{"formula": "amorphous oxide of In and Ga in the atomic ratio 3:1", "case": "O atom (bonded to 4 In; to 5 In without the defect; 2.55 Å from the defect) at an O vacancy (charge +2; the missing O was bonded to 3 In and 1 Ga; nearest metals In at 2.1 Å, Ga at 2.4 Å, In at 2.5 Å, In at 2.7 Å and Ga at 3.3 Å)", "xc": "LAK on r2SCAN geometries", "remark": "such values missed their lab check; a learned potential made the glass", "quadrupole coupling C_Q of ¹⁷O [MHz]": -2.41}
{"formula": "ZB GaAs", "case": "Ga-site Pt, charge +1, spin 1, about Cs symmetry, nucleus: As with 1 Pt at 2.44 Å and 3 Ga at 2.47 to 2.48 Å, 2.44 Å from the atom with the most spin", "xc": "HSE", "remark": "the ground state is unsure; sensitive to the k-mesh", "quadrupole coupling eQVzz/h of ⁷⁵As [MHz]": 33.5, "field-gradient asymmetry η": 0.38, "net spin on the atom (in its Voronoi cell) [electrons]": 0.255, "net s spin on the atom (in its PAW sphere) [electrons]": 0.011, "net p spin on the atom (in its PAW sphere) [electrons]": 0.122, "net d spin on the atom (in its PAW sphere) [electrons]": 0.002}
{"formula": "Ta at the coincidence interface of Cu(111) with Ti(0001)", "case": "substituting on the most compressed Cu site, one solute atom per 0.66 nm², matched at 4:3 surface cells, rotated by 30°, Ti strained by -0.6% and -0.6%", "xc": "r²SCAN", "remark": "not checked against measurements; an idealized interface, with no sites tried inside the Ti", "segregation energy from a substitutional site in bulk Cu (negative if bound) [eV]": -0.07}
{"formula": "diamond cubic Si", "sg": "Fd-3m", "case": "Mg interstitial, charge +1, spin 1/2, about Td symmetry, nucleus: Si with 4 Si at 2.36 Å, 4.73 Å from the atom with the most spin, mean of 4 alike", "xc": "DD-PBE0 on HSE06 geometries", "remark": "probably depends on the cell's size; sensitive to the k-mesh; the isotropic part lacks core polarization", "isotropic ²⁹Si hyperfine coupling a [MHz]": -24.9, "axial ²⁹Si hyperfine coupling b (A∥ = a + 2b) [MHz]": -0.33}
{"formula": "second transition state for hydrolysis of the Si–Ge bond in the SiGe cluster model SiH2(GeH3)-GeH3 in water", "case": "6 further explicit waters, in pure water, associative path; at this point: Si-Ge breaks", "xc": "ωB97M-V/SMD//B3LYP-D4", "Si-Ge Wiberg bond order (bond to the leaving group)": 0.28, "intrinsic atomic orbital charge on the central Si [e]": 0.77, "intrinsic atomic orbital charge on the leaving Ge [e]": -0.32}
{"formula": "(101) surface of α-cristobalite SiO2 with 4.9 Q³ silanols per nm²", "case": "reaction Mg-O-H* + Sn(NMe2)4 → Mg-O-Sn(NMe2)3* + HNMe2 (next cycle's ligand exchange; following O-H* + MgCp2 → O-Mg(C5H5)* + CpH and then O-Mg(C5H5)* + H2O → O-Mg(OH)* + CpH; the grafted Mg is bonded to two O and one OH of the surface), 1.63 nm² cell", "xc": "r2SCAN+rVV10", "remark": "not checked against measurements; includes a rearrangement of the surface; the reference surface relaxed to a lower form; the starting fragment isn't quite the equation's", "adsorption energy before reaction (negative if bound) [eV]": -2.13}
{"formula": "N2H4(ads) → NH2NH(ads) + H(ads) on Ru(0001) at a CH2CHCHCH2 precoverage of 2.0 nm⁻²", "case": "1.02 nm² cell", "xc": "rev-vdW-DF2", "remark": "this method missed its lab check on clean surfaces' barriers; any barrier to entering the layer is left out", "energy of the transition state relative to the gas-phase reactant [eV]": -0.41}
{"formula": "HfSiO4", "sg": "I4_1/amd", "case": "Hf-site Ti next to a missing O atom, charge +1, spin 1/2, about Cs symmetry, nucleus: O with 1 Si at 1.62 Å, 1 Hf at 2.09 Å and 1 Ti at 2.16 Å, 2.16 Å from the atom with the most spin, mean of 2 alike", "xc": "HSE", "principal ¹⁷O hyperfine value (smallest in size) [MHz]": -1.84, "principal ¹⁷O hyperfine value (middle in size) [MHz]": 2.50, "principal ¹⁷O hyperfine value (largest in size) [MHz]": 3.46, "core-polarization part of the isotropic ¹⁷O hyperfine coupling [MHz]": 0.14}
{"formula": "the reaction CH3CH2OH* → CH3CH2O* + H* on Rh(111) precovered with 3.0 CH2CHCH2 per nm²", "case": "1.01 nm² cell", "xc": "optB88-vdW//rev-vdW-DF2", "remark": "the same calculation in rev-vdW-DF2 missed its lab check on clean surfaces' barriers; any barrier to entering the layer is left out", "energy of the transition state relative to the gas-phase reactant [eV]": 0.03}
{"formula": "Ti(CH3)Cl3 surface species on the silicon termination of C54-TiSi2(111) with N(CH3)2 preadsorbed at an areal density of 3.7 nm⁻²", "case": "1.36 nm² cell", "xc": "r2SCAN+rVV10//rev-vdW-DF2", "remark": "the same calculation in rev-vdW-DF2 missed its lab check on clean surfaces", "adsorption energy (negative if bound) [eV]": -0.59}
{"formula": "dissociation of adsorbed CH2C(CH2)N into adsorbed CH2CN and CH2 on the Al-terminated NiAl(100) surface", "xc": "optB88-vdW//rev-vdW-DF2", "remark": "the same calculation in rev-vdW-DF2 missed its lab check", "activation barrier from the adsorbed reactant [eV]": 2.44}
{"formula": "the gas-phase protolysis Pt(CH3)(NH2)(cod) + NH3 → Pt(NH2)2(cod) + CH4", "case": "cod: 1,5-cyclooctadiene", "xc": "PW6B95-D3(BJ)//ωB97X-D3(BJ)", "remark": "the same calculation in ωB97M-V missed its lab check on transition metals' reaction enthalpies", "reaction enthalpy at 298 K [kJ/mol]": -2.7}
{"formula": "P in place of Co at the Σ3 (112)[1-10] symmetric tilt boundary of CaF2-structure CoSi2", "case": "one solute atom per 1.04 nm²", "xc": "r²SCAN", "remark": "not checked against measurements", "segregation energy from a substitutional site in bulk CoSi2 (negative if bound) (most stable site) [eV]": -0.52}
{"formula": "gaseous WO2(NH2)", "case": "name: amidodioxotungsten", "xc": "binary-encounter-Bethe (BEB) theory on G0W0 levels//ωB97X-D3(BJ)", "remark": "not checked against measurements", "total electron-impact ionization cross section at 10 eV [Å²]": 0.0587, "total electron-impact ionization cross section at 12 eV [Å²]": 0.313, "total electron-impact ionization cross section at 15 eV [Å²]": 1.47, "total electron-impact ionization cross section at 20 eV [Å²]": 3.72, "total electron-impact ionization cross section at 30 eV [Å²]": 6.87, "total electron-impact ionization cross section at 50 eV [Å²]": 9.67}
{"formula": "Cs single atom on defective free-standing 1H-WS2 monolayer with a four-atom vacancy (1 W + 3 neighbouring S) cut from the upper side", "case": "where it lands from above", "xc": "r2SCAN+rVV10", "remark": "this method missed its lab check", "height above the sheet's mid-plane [Å]": 3.50}
{"formula": "wurtzite-phase Al0.67Sc0.33N(0001) layer between two platinum (111) contacts held at the same potential", "case": "8 cation planes thick, ordered alloy with zigzag chains of the rarer cation, fcc Pt strained to fit the film, abrupt single-domain model, polarized from bottom to top, with one added N atom in the layer of cation plane 4 from the bottom, one per 55 Å², neutral cell, planes counted from the interface that the polarization points away from", "xc": "r2SCAN+rVV10", "remark": "not checked against measurements", "out-of-plane polar cation-anion offset in cation plane 7 [Å]": 0.49, "out-of-plane polar cation-anion offset in cation plane 8 [Å]": 0.54}
{"formula": "bare rutile GeO2(110)", "case": "ordered monolayer of the carboxylic acid C19H38O2 (R-COOH → RCOO* + H*, R = octadecyl, H* on a surface anion), 3.74 molecules per nm², 2 per cell", "xc": "rev-vdW-DF2", "remark": "not checked against measurements; sensitive to the slab's thickness", "reaction energy per molecule (from the uncoated surface and the gas, negative if favourable) [eV]": -3.40, "reaction energy per area (from the uncoated surface and the gas, negative if favourable) [eV/nm²]": -12.7}
{"formula": "diffusion of the pair of substitutional Cu and a vacancy on Al sites along the Σ3 (112)[1-10] symmetric tilt grain boundary in L12 Al3Sc", "xc": "GGA-PBEsol", "remark": "not checked against measurements", "segregation energy from the same defect in bulk Al3Sc (negative if bound) [eV]": -0.26}
{"formula": "W", "sg": "Im-3m", "case": "Hf on W's site at the ⟨100⟩ edge dislocation, Burgers vector ⟨100⟩, line along ⟨011⟩, glide plane (011), one defect per 8.9 Å of line", "xc": "r2SCAN on PBEsol geometries", "remark": "this method missed its lab check", "binding energy to the dislocation (positive if they attract) [eV]": 1.22}
{"formula": "amorphous As2Se3", "case": "reaction As-Se + NH3 → As-NH2 + H-Se of one molecule with one As-Se bond, at one 2.46 Å bond picked for a low transition state, with the attacked As bonded to 3 Se, and the leaving Se to 2 As at an angle of 91° to the bond", "xc": "r2SCAN on r2SCAN+rVV10 geometries", "remark": "barely checked against measurements; a learned potential made the glass; probably about 0.2 eV too low, to judge by coupled cluster on molecules", "transition-state energy (relative to the free gas and the empty glass) [eV]": 0.94, "activation barrier (from the molecule's lowest state beside the bond) [eV]": 0.99}
{"formula": "bare Ir(111)", "case": "ordered monolayer of the amine C18H39N (R-NH2 → RNH2*, R = octadecyl), 5.24 molecules per nm², 1 per cell", "xc": "optB88-vdW on rev-vdW-DF2 geometries", "remark": "this kind of calculation missed its lab check; such changes were mostly too negative; noisy by about 0.05 eV", "change in work function on coating [eV]": -3.66}
{"formula": "one-electron reduction of aqueous [Cu(NH3)2(H2O)4]³⁺ to [Cu(NH3)2(H2O)4]²⁺", "xc": "r2SCAN-D4/SMD//B3LYP-D4 with no outer waters and a literature proton hydration energy", "remark": "the same calculation in ωB97M-V/SMD missed its lab check; the method's mean absolute error on like measurements is 0.26 V", "standard reduction potential vs SHE [V]": 2.32}
{"formula": "Hf(HCl)Cp(NH)Cl adsorbed on Hf/N-terminated HfN(100)", "xc": "r2SCAN+rVV10//rev-vdW-DF2", "remark": "the same calculation in rev-vdW-DF2 missed its lab check; some starts fell apart, so it may be short-lived", "formation energy (against Hf(s), CH4(g), HCl(g), NH3(g) and H2(g)) [eV]": 0.05}
{"formula": "GaN(10-10), with one F on each top Ga and one H on each top N", "case": "surface F atom (bonded to Mo of the adsorbate; 2.6 Å above the adsorbate-free surface's top heavy atom) beside reacted MoO2Cl2 (turned into Cl2FMoO2 (with F from the slab, on F and Ga)), coverage 1.01 per nm²", "xc": "r2SCAN+rVV10", "remark": "other products may be lower", "bond length F-Mo (to the adsorbate) [Å]": 1.85}